Computed values

Calculations on Na2H11PO8 in Pmn21 with r2SCAN+D3(BJ) (remark: without LO-TO splitting) yield a highest-frequency Γ mode without LO–TO splitting of 3592 cm^-1.
Calculations on AgNi2S4 in P2/m, no. 10 (-2.4% biaxial strain parallel to (001)) with r2SCAN yield a cell length a of 5.853 Å, a b-axis lattice constant of 6.791 Å, a unit-cell edge length c of 6.507 Å, a density ρ of 5.030 g cm⁻³, an average nearest-neighbor distance ⟨dNN⟩ of 2.260 Å and a minimum first-shell distance around Ag of 2.451 Å.